Compound; System; Method; Remark; Result
shorted FeCAP made of (001)-oriented Pca21 Hf₀.₅Zr₀.₅O₂ and W(110) electrodes; 8 cation planes thick, ordered alloy, bcc W strained to fit the film, abrupt single-domain model, polarization counted from cubic fluorite, with Ti in place of all the outermost cations at its top interface, polarized away from the top interface, at the interface that the polarization points toward; r2SCAN+rVV10; not checked against measurements; "film–electrode spacing, measured from the outermost cations to the first electrode plane 2.56 angstrom; vertical buckling in the electrode's terminating layer at the interface 0.33 angstrom; areal Bader charge density of the nearer half of the electrode -0.07 e/nm²; average Bader charge per O atom in the film's outermost O layer -1.26 e; maximum height of the film's O atoms above its outermost cation plane 0.91 angstrom"
TaC/AlN/TaC stack in short circuit ((0001)-oriented wurtzite film, C-terminated (111) electrodes); 8 cation planes thick, rock-salt TaC strained to fit the film, abrupt single-domain model, at the interface that the polarization points away from; r2SCAN+rVV10; not checked against measurements; "film–electrode spacing, measured from the outermost cations to the first electrode plane 2.03 angstrom; vertical buckling in the electrode's terminating layer at the interface 0.00 angstrom; areal Bader charge density of the nearer half of the electrode 2.25 e/nm²; average Bader charge per N atom in the film's outermost N layer -1.98 e; maximum height of the film's N atoms above its outermost cation plane 0.57 angstrom"
a shorted capacitor of polar (Pca21) Hf0.5Zr0.5O2 (111) between Ru(0001) electrodes; 6 cation planes thick, ordered alloy, hcp Ru strained to fit the film, abrupt single-domain model, polarization counted from cubic fluorite, with 1/2 N added for each outermost cation at its top interface, polarized toward the top interface, at the interface that the polarization points away from; r2SCAN+rVV10; not checked against measurements; "film–electrode spacing, measured from the outermost cations to the first electrode plane 2.89 angstrom; vertical buckling in the electrode's terminating layer at the interface 0.15 angstrom; areal Bader charge density of the nearer half of the electrode 1.41 e/nm²; average Bader charge per O atom in the film's outermost O layer -1.24 e; maximum height of the film's O atoms above its outermost cation plane 0.98 angstrom"
short-circuited Pt(111)/wurtzite Al₀.₆₇Sc₀.₃₃N(0001)/Pt(111) capacitor; 8 cation planes thick, ordered alloy with zigzag chains of the rarer cation, fcc Pt strained to fit the film, single domain, with 1 N added for each outermost cation at its top interface, polarized toward the top interface, at the interface that the polarization points away from; r2SCAN+rVV10; not checked against measurements; "film–electrode spacing, measured from the outermost cations to the first electrode plane 2.57 angstrom; vertical buckling in the electrode's terminating layer at the interface 0.41 angstrom; areal Bader charge density of the nearer half of the electrode 0.52 e/nm²; average Bader charge per N atom in the film's outermost N layer -1.82 e; maximum height of the film's N atoms above its outermost cation plane 0.50 angstrom"
short-circuited WN(0001)/Ga₀.₆₇Sc₀.₃₃N(0001)/WN(0001) capacitor with a wurtzite film and N-terminated electrodes; 8 cation planes thick, ordered alloy with zigzag chains of the rarer cation, NiAs-type WN strained to fit the film, abrupt single-domain model, at the interface that the polarization points toward; r2SCAN+rVV10; "not checked against measurements; an electrode reconstructed"; "film–electrode spacing, measured from the outermost cations to the first electrode plane 2.01 angstrom; vertical buckling in the electrode's terminating layer at the interface 0.06 angstrom; areal Bader charge density of the nearer half of the electrode -4.98 e/nm²; average Bader charge per N atom in the film's outermost N layer -1.63 e; maximum height of the film's N atoms above its outermost cation plane -0.61 angstrom"
tetragonal-phase (P4mm) PbTiO₃(001) with SrO-terminated SrRuO₃(001) top and bottom contacts shorted together; 17 cation planes thick, ending in TiO2, at -3% biaxial strain, cubic perovskite SrRuO3 strained to fit the film, abrupt single-domain model, at the interface that the polarization points away from; r2SCAN+rVV10; not checked against measurements; "film–electrode spacing, measured from the outermost cations to the first electrode plane 2.34 angstrom; vertical buckling in the electrode's terminating layer at the interface 0.48 angstrom; areal Bader charge density of the nearer half of the electrode 3.49 e/nm²; average Bader charge per O atom in the film's outermost O layer -1.28 e; maximum height of the film's O atoms above its outermost cation plane 0.42 angstrom"
a shorted capacitor of tetragonal (P4mm) PbZr0.5Ti0.5O3 (001) between Ag(001) electrodes; 17 cation planes thick, ending in (Zr,Ti)O2, ordered alloy, fcc Ag strained to fit the film, abrupt single-domain model, at the interface that the polarization points toward; r2SCAN+rVV10; not checked against measurements; "film–electrode spacing, measured from the outermost cations to the first electrode plane 2.43 angstrom; vertical buckling in the electrode's terminating layer at the interface 0.00 angstrom; areal Bader charge density of the nearer half of the electrode -1.49 e/nm²; average Bader charge per O atom in the film's outermost O layer -1.26 e; maximum height of the film's O atoms above its outermost cation plane -0.34 angstrom"
a shorted capacitor of wurtzite Al0.67Sc0.33N (0001) between Al(111) electrodes; 16 cation planes thick, ordered alloy with zigzag chains of the rarer cation, fcc Al strained to fit the film, abrupt single-domain model, at the interface that the polarization points toward; r2SCAN+rVV10; "not checked against measurements; an electrode reconstructed"; "film–electrode spacing, measured from the outermost cations to the first electrode plane 2.70 angstrom; vertical buckling in the electrode's terminating layer at the interface 0.08 angstrom; areal Bader charge density of the nearer half of the electrode -2.93 e/nm²; average Bader charge per N atom in the film's outermost N layer -2.24 e; maximum height of the film's N atoms above its outermost cation plane -0.52 angstrom"
a shorted capacitor of wurtzite AlN (0001) between Ni(111) electrodes; 8 cation planes thick, fcc Ni strained to fit the film, abrupt single-domain model, at the interface that the polarization points away from; r2SCAN+rVV10; not checked against measurements; "film–electrode spacing, measured from the outermost cations to the first electrode plane 2.45 angstrom; vertical buckling in the electrode's terminating layer at the interface 0.14 angstrom; areal Bader charge density of the nearer half of the electrode 3.04 e/nm²; mean magnetic moment in the electrode's first plane 0.76 μB; average Bader charge per N atom in the film's outermost N layer -2.09 e; maximum height of the film's N atoms above its outermost cation plane 0.62 angstrom"
short-circuited Pt(001)/PbTiO₃(001)/Pt(001) capacitor with a tetragonal P4mm film; 17 cation planes thick, ending in PbO, at -1% biaxial strain, fcc Pt strained to fit the film, abrupt single-domain model, at the interface that the polarization points away from; r2SCAN+rVV10; not checked against measurements; "film–electrode spacing, measured from the outermost cations to the first electrode plane 2.62 angstrom; vertical buckling in the electrode's terminating layer at the interface 0.30 angstrom; areal Bader charge density of the nearer half of the electrode 0.92 e/nm²; average Bader charge per O atom in the film's outermost O layer -1.04 e; maximum height of the film's O atoms above its outermost cation plane 0.50 angstrom"
a shorted capacitor of polar (Pca21) ZrO2 (001) between Ti(0001) electrodes; 8 cation planes thick, hcp Ti strained to fit the film, abrupt single-domain model, polarization counted from cubic fluorite, at the interface that the polarization points toward; r2SCAN+rVV10; "not checked against measurements; the film became distorted at an interface; the film reconstructed here"; "film–electrode spacing, measured from the outermost cations to the first electrode plane 2.59 angstrom; vertical buckling in the electrode's terminating layer at the interface 0.35 angstrom; areal Bader charge density of the nearer half of the electrode 5.98 e/nm²; average Bader charge per O atom in the film's outermost O layer -1.42 e; maximum height of the film's O atoms above its outermost cation plane 1.58 angstrom"
MFM capacitor at 0 V (ferroelectric: Pca21 ZrO₂ (111), both electrodes: Si-terminated NiSi₂ (111)); 6 cation planes thick, fluorite-type NiSi2 strained to fit the film, abrupt single-domain model, polarization counted from cubic fluorite, at the interface that the polarization points toward; r2SCAN+rVV10; "not checked against measurements; the electrode is strained by up to 5.6%"; "film–electrode spacing, measured from the outermost cations to the first electrode plane 2.47 angstrom; vertical buckling in the electrode's terminating layer at the interface 0.09 angstrom; areal Bader charge density of the nearer half of the electrode 0.58 e/nm²; average Bader charge per O atom in the film's outermost O layer -1.42 e; maximum height of the film's O atoms above its outermost cation plane 0.98 angstrom"